DFT results

Q: What does HSE06-D3(BJ)//r²SCAN+rVV10 give for a neutral In atom on Ge's site in clean Ge(001)-2×1 (1.28 nm² cell) (remark: r2SCAN+rVV10 missed its lab check; includes a rearrangement of the surface)?
A: The segregation energy from the ninth atomic layer to the third atomic layer (under a dimer row) (negative if favourable) is -0.25 eV.

Task: estimate the rev-vdW-DF2//r²SCAN+rVV10 result for a neutral S atom on Si's site in Cl-covered Si(001)-2×1 (2.36 nm² cell) (remark: r2SCAN+rVV10 missed its lab check; includes a rearrangement of the surface).
Answer: segregation energy from the ninth atomic layer to the third atomic layer (under a dimer row) (negative if favourable) -0.26 eV

Task: estimate the RPBE//r²SCAN+rVV10 result for a neutral In atom on Si's site in clean Si(001) (2×1) with two atomic layers of Ge on top (periodic surface cell, 2.36 nm²) (remark: r2SCAN+rVV10 missed its lab check; includes a rearrangement of the surface).
Answer: segregation energy from the ninth atomic layer to the third atomic layer (under a dimer row) (negative if favourable) -0.76 eV and segregation energy from the ninth atomic layer to the fourth atomic layer (under a dimer row) (negative if favourable) -0.29 eV

Task: estimate the r²SCAN+rVV10 result for a neutral Te atom on Si's site in H/Si(001)-(2×1) (periodic surface cell, 2.36 nm²) (remark: this method missed its lab check; includes a rearrangement of the surface).
Answer: segregation energy from the ninth atomic layer to the third atomic layer (under a dimer row) (negative if favourable) -0.26 eV